Computed values

Crystal, System, Functional, "Shortest O-Rh distance (adsorbate O, surface Rh) [Å]", Longest carbon-hydrogen bond length in the adsorbate [Å], Internal C-O bond length of the adsorbate [Å], Internal O-H bond length of the adsorbate [Å]
CH3OH adsorbed on Rh(111) precovered with 6.0 CO per nm², 1.01 nm² cell, rev-vdW-DF2, 2.18, 1.10, 1.45, 0.99